Computed values

a-SiO2 with an OH site density of 4.1 sites/nm², reaction O-H* + Hf(MeCp)2Me2 → O-Hf(MeCp)Me2* + MeCpH (Hf(MeCp)2Me2 = dimethylbis(methylcyclopentadienyl)hafnium), cell footprint 1.45 nm² by rev-vdW-DF2//r²SCAN+rVV10 (remark: r2SCAN+rVV10 missed its lab check on barriers; one patch of a glass that a learned potential made; the saddle may be that of another motion; the slab has a lower form) → activation energy Ea referenced to the adsorbed state 1.29 eV, apparent activation energy relative to the separated reactants 0.35 eV
Si(111) covered by 1 ML H (one per top Si atom), etch step (*Si)GeCl3 + Cl(g) → *Si• + GeCl4(g) (Cl• breaking the last Ge-Si back bond, from the Ge side), simulation cell with a 1.15 nm² cross-section parallel to the surface by r²SCAN+rVV10 (remark: this method missed its lab check on barriers; its electronic state is in doubt; semilocal DFT tends to lower or remove radicals' barriers; the saddle covers only a later part of the step) → activation barrier relative to the initial state 0.12 eV, Ea,overall (largest rise from any state to a later one, incl. desorption) 0.33 eV